compound; symmetry; functional; result
Al4Pd5Mg; P4/mmm; r2SCAN+D3(BJ); calculated energy band gap 0.00 eV
Al2Ti3Hf3; Pmm2; r2SCAN meta-GGA; "a-axis lattice constant 4.800 Å; unit-cell parameter b 5.821 Å; unit-cell edge length c 5.315 Å; density ρ 8.197 g/cm³; nearest-neighbor distance averaged over all atoms 2.874 Å; average distance from Al to its 12 nearest neighbors 2.964 Å"